Computed values

O6SiSn2 (P21212) by r2SCAN+rVV10 -> calculated density 6.39 g/cm^3, decomposition energy ΔE_d (compound minus competing phases) 35 meV atom⁻¹, cohesive energy of the solid 5.49 eV per atom
ScFeC2 (P4/nmm) by r²SCAN -> average volume per atom 10.3 Å³ per atom
FeN2Th (P4/mmm) by PBEsol+DMFT at 600 K -> share of the density of states projected onto magnetic ions at the poorer gap edge in dynamical mean-field theory (0 if there is no gap or a wide band sets it) 0.00 %
CdGeAs2 (P-4m2) by r²SCAN -> modulus of rigidity 27 GPa, tensile modulus 69 GPa [observed: CdGeAs2 (I-42d): shear modulus 28 GPa, Young's modulus 76.2 GPa]